Sr/SiGe (100) contact / r²SCAN with HSE06 band edges / Schottky barrier to the conduction band: 0.597 eV / Schottky barrier to the valence band: 0.437 eV